Calculated properties

[G0W0@ωB97X-D3(BJ)//ωB97X-D3(BJ)] gaseous GaCl3(thf), name: trichloro(tetrahydrofuran)gallium (remark: not checked against measurements): binding energy of occupied level 14, counted from the highest, with levels of like energy grouped = 18.3 eV, binding energy of occupied level 15, counted from the highest, with levels of like energy grouped = 18.6 eV, binding energy of occupied level 16, counted from the highest, with levels of like energy grouped = 21.0 eV, binding energy of occupied level 17, counted from the highest, with levels of like energy grouped = 21.1 eV, binding energy of occupied level 18, counted from the highest, with levels of like energy grouped = 24.1 eV, binding energy of occupied level 19, counted from the highest, with levels of like energy grouped = 24.7 eV
[G0W0@ωB97X-D3(BJ)//ωB97X-D3(BJ)] gaseous InH2(hmds), name: (bis(trimethylsilyl)amido)dihydridoindium (remark: not checked against measurements): binding energy of occupied level 14, counted from the highest, with levels of like energy grouped = 22.3 eV, binding energy of occupied level 15, counted from the highest, with levels of like energy grouped = 22.8 eV, binding energy of occupied level 16, counted from the highest, with levels of like energy grouped = 23.8 eV, binding energy of occupied level 17, counted from the highest, with levels of like energy grouped = 24.5 eV, binding energy of occupied level 18, counted from the highest, with levels of like energy grouped = 25.1 eV
[G0W0@ωB97X-D3(BJ)//ωB97X-D3(BJ)] gaseous Sn(NEtMe)2, name: bis(ethylmethylamido)tin (remark: not checked against measurements): binding energy of occupied level 14, counted from the highest, with levels of like energy grouped = 19.1 eV, binding energy of occupied level 15, counted from the highest, with levels of like energy grouped = 21.5 eV, binding energy of occupied level 16, counted from the highest, with levels of like energy grouped = 23.6 eV, binding energy of occupied level 17, counted from the highest, with levels of like energy grouped = 27.0 eV
[G0W0@ωB97X-D3(BJ)//ωB97X-D3(BJ)] gaseous ZnCl(dmae), name: chloro(2-dimethylaminoethoxo)zinc (remark: not checked against measurements): binding energy of occupied level 14, counted from the highest, with levels of like energy grouped = 16.4 eV, binding energy of occupied level 15, counted from the highest, with levels of like energy grouped = 16.7 eV, binding energy of occupied level 16, counted from the highest, with levels of like energy grouped = 16.9 eV, binding energy of occupied level 17, counted from the highest, with levels of like energy grouped = 17.1 eV, binding energy of occupied level 18, counted from the highest, with levels of like energy grouped = 17.6 eV, binding energy of occupied level 19, counted from the highest, with levels of like energy grouped = 19.9 eV
[G0W0@ωB97X-D3(BJ)//ωB97X-D3(BJ)] gaseous InMe2(CH2tBu), name: dimethyl(neopentyl)indium (remark: not checked against measurements): binding energy of occupied level 14, counted from the highest, with levels of like energy grouped = 22.2 eV, binding energy of occupied level 15, counted from the highest, with levels of like energy grouped = 23.6 eV, binding energy of occupied level 16, counted from the highest, with levels of like energy grouped = 23.7 eV, binding energy of occupied level 17, counted from the highest, with levels of like energy grouped = 25.6 eV
[G0W0@ωB97X-D3(BJ)//ωB97X-D3(BJ)] gaseous GeH3Ph, name: phenylgermane (remark: not checked against measurements): binding energy of occupied level 14, counted from the highest, with levels of like energy grouped = 23.5 eV, binding energy of occupied level 15, counted from the highest, with levels of like energy grouped = 26.4 eV
[G0W0@ωB97X-D3(BJ)//ωB97X-D3(BJ)] gaseous ZnMe(OAc), name: (acetato)(methyl)zinc (remark: not checked against measurements): binding energy of occupied level 14, counted from the highest, with levels of like energy grouped = 17.4 eV, binding energy of occupied level 15, counted from the highest, with levels of like energy grouped = 18.5 eV, binding energy of occupied level 16, counted from the highest, with levels of like energy grouped = 22.0 eV, binding energy of occupied level 17, counted from the highest, with levels of like energy grouped = 24.3 eV, binding energy of occupied level 18, counted from the highest, with levels of like energy grouped = 30.2 eV, binding energy of occupied level 19, counted from the highest, with levels of like energy grouped = 33.3 eV
[G0W0@ωB97X-D3(BJ)//ωB97X-D3(BJ)] gaseous SnCl3(NC4H8), name: trichloro(pyrrolidino)tin (remark: not checked against measurements): binding energy of occupied level 14, counted from the highest, with levels of like energy grouped = 17.0 eV, binding energy of occupied level 15, counted from the highest, with levels of like energy grouped = 17.7 eV, binding energy of occupied level 16, counted from the highest, with levels of like energy grouped = 19.6 eV, binding energy of occupied level 17, counted from the highest, with levels of like energy grouped = 19.8 eV, binding energy of occupied level 18, counted from the highest, with levels of like energy grouped = 23.7 eV, binding energy of occupied level 19, counted from the highest, with levels of like energy grouped = 24.3 eV